First-principles data

With WC, we obtain for Ti_{Nb} in Ba2LaNbO6 (space group R-3) (1 in every 4 substituted) a net spin moment of the cell of 0.999 μB and a largest spin moment on one atom of 0.123 μB. Calculations on neutral V_{In} (site 2 of 2) in Sc3In3Ga2N8 (space group P2/m) (supercell size: 32 atoms) with LDA (VWN) (remark: doubtful: the moment doesn't fit the electron count, so bands are partly filled on this k-mesh) yield a net spin moment of the cell of 0.850 μB and a largest spin moment on one atom of 0.103 μB. With r²SCAN, we obtain for a neutral Mg vacancy (site 2 of 2) in Mg3Cd4ZnO8 (space group Pmm2) (32-atom cell) a net spin moment of the cell of 1.979 μB and a largest spin moment on one atom of 0.229 μB. Calculations on neutral V_{In} (site 4 of 4) in In4GaAl3N8 (space group Cm) (supercell size: 32 atoms) with PBEsol+SOC yield a net spin moment of the cell of 2.948 μB, a largest spin moment on one atom of 0.475 μB and a largest orbital moment on one atom, in size of 0.002 μB. Calculations on Se_{Bi} (12-fold site) in Ba5Bi2O2 (space group P4/mmm) (1 in every 8 substituted) with TM (remark: doubtful: the moment doesn't fit the electron count, so bands are partly filled on this k-mesh) yield a net spin moment of the cell of 0.749 μB and a largest spin moment on one atom of 0.016 μB. Calculations on Ag_{Mg} in zinc-blende magnesium telluride (1 in every 27 substituted) with GGA-PBEsol (remark: doubtful) yield a net spin moment of the cell of 0.221 μB and a largest spin moment on one atom of 0.026 μB. Calculations on neutral Se_{Ag} in AgSeF5 (space group Cc) (supercell size: 28 atoms) with GGA-PBEsol yield a net spin moment of the cell of 3 μB and a largest spin moment on one atom of 1.895 μB. With N12, we obtain for neutral V_{Zn} in Sr2ZnO3 (space group Immm) (supercell size: 30 atoms) a net spin moment of the cell of 2 μB and a largest spin moment on one atom of 0.242 μB. Calculations on Zn substituting for Li in LiSbF6 (space group R-3) (1 in 4) with mTASK (remark: doubtful) yield a net spin moment of the cell of 0.491 μB and a largest spin moment on one atom of 0.066 μB. Calculations on neutral V_{As} (next to 2 Al and 2 Ga) in Ga5AlN4As2 (space group Cm) (supercell size: 36 atoms) with B3PW91 (remark: doubtful) yield a net spin moment of the cell of 0.000 μB and a largest spin moment on one atom of 0.000 μB. With GGA-PBEsol, we obtain for Ti_{Bi} in mullite-type Bi2Al4O9 (1 in every 4 substituted) a net spin moment of the cell of 1 μB and a largest spin moment on one atom of 0.567 μB. With r²SCAN+D4, we obtain for Sb_{Se} in Cd3ZnS2Se2 (space group Cmm2) (1 in every 8 substituted) a net spin moment of the cell of 1 μB and a largest spin moment on one atom of 0.261 μB. With r²SCAN+rVV10, we obtain for Fe_{Cd} in wurtzite cadmium telluride (1 in every 18 substituted) a net spin moment of the cell of 4 μB and a largest spin moment on one atom of 3.445 μB. Calculations on a neutral O vacancy (site 2 of 6) in SrTaNO2 (space group Pm) (30-atom cell) with GGA-PBEsol yield a net spin moment of the cell of 0.081 μB and a largest spin moment on one atom of 0.012 μB. Calculations on neutral V_{Al} (site 1 of 2) in GaAl3N4 (space group P-4m2) (supercell size: 32 atoms) with GGA-PBEsol (remark: doubtful) yield a net spin moment of the cell of 0.375 μB and a largest spin moment on one atom of 0.068 μB. Calculations on neutral Vac_{S} (next to 1 Nb and 2 V) in a sheet of VMoNbS6 (supercell size: 27 atoms) with HSE yield a net spin moment of the cell of 4 μB and a largest spin moment on one atom of 1.097 μB. Calculations on Ca substituting for Ga in rock-salt GaN (space group Fm-3m) (1 in 16) with GGA-PBEsol (remark: doubtful) yield a net spin moment of the cell of 0.404 μB and a largest spin moment on one atom of 0.027 μB. With r²SCAN, we obtain for neutral V_{Co} in MnCoPt6 (space group P4/mmm) (supercell size: 32 atoms) (remark: not the ground state; doubtful) a net spin moment of the cell of 28.8 μB. Calculations on a neutral Mg-on-Ga antisite in Mg2Ga3AlO8 (space group R3m) (28-atom cell) with GGA-PBEsol yield a net spin moment of the cell of 1 μB and a largest spin moment on one atom of 0.202 μB. Calculations on Ag_{Hg} (site 1 of 3) in CrHg5O6 (space group C2/c) (1 in every 10 substituted) with GGA-PBEsol yield a net spin moment of the cell of 0.999 μB and a largest spin moment on one atom of 0.379 μB. With GGA-PBEsol, we obtain for Ge_{Bi} in NBT (NaBiTi2O6) (space group P4mm) (1 in every 4 substituted) a net spin moment of the cell of 1 μB and a largest spin moment on one atom of 0.187 μB. Calculations on TaCo2 (space group Fd-3m) with GGA-PBEsol (remark: doubtful) yield a net spin moment of the cell of 4.791 μB. With vdW-DF-cx+U, we obtain for Bi substituting for S (site 1 of 3) in Cu2CdSiS4 (space group Pmn21) (1 in 16) a net spin moment of the cell of 0.950 μB and a largest spin moment on one atom of 0.339 μB. Calculations on Au_{Ti} in tetragonal lead titanium oxide (1 in every 8 substituted) with r²SCAN yield a net spin moment of the cell of 1 μB and a largest spin moment on one atom of 0.521 μB.